{"formula": "non-crystalline HfO₂ with 6.7 surface OH groups per square nanometer", "case": "tris(methylcyclopentadienyl)yttrium adsorbed on a full inhibitor layer of butanethiol (bound by BuSH + OH* → C4H9S* + H2O; 3.3 per nm²), slab cell with a surface area of 1.19 nm²", "xc": "rev-vdW-DF2//r2SCAN+rVV10", "remark": "not checked against measurements; crowded by its periodic images; one patch of a glass that a learned potential made", "molecular adsorption energy (negative if bound) [eV]": -0.83}